DFT results

compound	system	method	remark	result
a bilayer of SnSSe (Se-Sn-S from the bottom) on HfSe2 sliding from AbC AcB to AbC BaC stacking	sites lettered from the bottom, anions in capitals, strained to a common lattice	optB86b-vdW	not checked against measurements	unit cell length a 3.739 angstrom; change in the electrostatic potential jump, upper minus lower vacuum -111.3 mV; switchable 2D polarisation (half the magnitude of the change in vertical dipole per unit area) 0.493 pC/m
4L GaS (AbbA/CaaC/AbbA/BaaB)	site letters run upward through the stack, cations lowercase and anions uppercase	LDA	not checked against measurements	lattice constant a (taken from the isolated layer and kept fixed) 3.532 angstrom; out-of-plane potential difference (top minus bottom, in vacuum) -0.4 mV; vertical electric polarisation P_2D (upwards taken as positive) -0.004 pC/m
CuInP<sub>2</sub>Se<sub>6</sub> monolayer, CuInP<sub>2</sub>S<sub>6</sub> structure type	under -1% biaxial strain, relaxed from a polar initial structure, polarization up	r²SCAN+rVV10	not checked against measurements	unit cell length a 6.351 angstrom; thickness d (outermost atomic plane to outermost atomic plane) 3.52 angstrom; vertical electric polarisation P_2D (upwards taken as positive) 3.33 pC/m; change in electrostatic potential from the vacuum below to the vacuum above 0.376 V; mean in-plane 2D stress, tensile stress counted positive -0.95 N/m
parallel-stacked bilayer H-WTe<sub>2</sub> sliding from AbA BcB to AbA CaC	site letters run upward through the stack, cations lowercase and anions uppercase	LDA	not checked against measurements	lattice constant a (taken from the isolated layer and kept fixed) 3.475 angstrom; change in the electrostatic potential jump, upper minus lower vacuum 133.0 mV; switchable 2D polarisation (half the magnitude of the change in vertical dipole per unit area) 0.589 pC/m; interlayer sliding barrier 24.72 meV per unit cell; interlayer slip barrier per unit interface area 2.365 meV Å⁻²; ideal interlayer shear strength 605 MPa
a bilayer of ZrSSe (S-Zr-Se from the bottom) on ZrSe2 sliding from AbC AbC to AbC BcA stacking	sites lettered from the bottom, anions in capitals, strained to a common lattice	rev-vdW-DF2	not checked against measurements	unit cell length a 3.740 angstrom; change in the electrostatic potential jump, upper minus lower vacuum -72.0 mV; switchable 2D polarisation (half the magnitude of the change in vertical dipole per unit area) 0.319 pC/m